Calculated properties

Calculations on Mg on Hf's site in monoclinic HfO2 in P21/c (charge -2, no free-carrier scattering, averaged over directions) with HSE06 (partly with r2SCAN force constants) + T-matrix and Boltzmann transport (remark: the same calculation in r2SCAN missed its lab check on dopants that give free carriers; the defect's scattering is probably a little low; the host's anharmonic force constants fit less well than usual) yield a lattice thermal conductivity at room temperature for a defect concentration of 1 × 10¹⁷ cm⁻³ of 13.1 W/mK, a lattice thermal conductivity κ_L (300 K, 1e18 defects/cm³) of 13.0 W/mK, a κ_ph (T = 300 K, n_def = 1 × 10¹⁹ cm⁻³) of 12.8 W/mK, a lattice thermal conductivity κ_L (300 K, 1e20 defects/cm³) of 10.9 W/mK and a phonon heat conductivity for 1 × 10²¹ defects per cubic centimeter at room temperature of 6.04 W/mK.